DFT results

According to vdW-DF-cx, Hᵢ⁰ in Ga₃PdSr₃ in P-1, #2 (28-atom host supercell, chemical potentials taken from the elemental phases) (remark: doubtful: it includes the strain energy of another functional's geometry) has an E_form of -0.51 eV.
According to HSE, the Zn₅Ir₄(110) surface in I4/mmm, #139 (thickness t = 16.9 Å) (remark: doubtful: it includes the strain energy of another functional's geometry) has a surface energy γ of 2.40 J/m².
At the GGA-PBEsol level, the TiZr₂HfN₂(010) surface in Amm2, #38 (thickness t = 15.2 Å) shows a workfunction of 3.38 eV.
According to vdW-DF2, In_Ge (6-fold site) in SrGe₂O₅ in C2/c, #15 (sublattice concentration 1/8) has a computed maximum bandgap in the neighbourhood of the Fermi energy of 2.423 eV and a computed energy gap between occupied and unoccupied states of 0.000 eV.
At the rMS-RPBEl level, the (111) surface of Fe in Fm-3m (7.9 Å film) (remark: doubtful) shows a magnetization M of 2.81 Bohr magnetons per atom.
At the HSE level, Sb_P in montebrasite (LiHAlPO₅) (sublattice concentration 1/4) shows a lattice constant a of 5.138 Å, a unit-cell parameter b of 5.286 Å, a c-axis lattice parameter of 7.179 Å, a mean dopant-site bond length (CN = 4) of 1.848 Å and a ΔV/V (per-atom volumes) of 4.723 %.
According to HSE, Ta_Yb in Hg₂Yb in P6/mmm, #191 (sublattice concentration 1/12) (remark: doubtful: it includes the strain energy of another functional's geometry) has a substitutional energy of 4.07 eV.
According to PET-OMat-S (machine-learned potential), Zr substituting for Al in AlN in F-43m (1 in 27) has a substitutional energy of 0.73 eV.
According to r²SCAN+rVV10, a neutral Se vacancy in Fe2Te3Se in Pm (24-atom cell, from the pure elements) has an E_form of 3.49 eV.
At the PET-OMat-S (machine-learned potential) level, VGeSb in P4/nmm shows a G_VRH of 88.25 GPa, an E_Hill of 215.2 GPa, a C11 of 225.4 GPa, a C12 of 109.6 GPa, a C13 of 58.37 GPa and a C33 of 248.1 GPa.
According to HSE, Cd_In (6-fold site) in In₄PdLa in P2₁/m, #11 (sublattice concentration 1/16) has a substitutional energy of 0.08 eV.
At the r²SCAN level, Zr₂HfPb₃O₉ in P3m1, #156 shows a lattice constant a of 5.885 Å and a c-axis lattice parameter of 7.313 Å.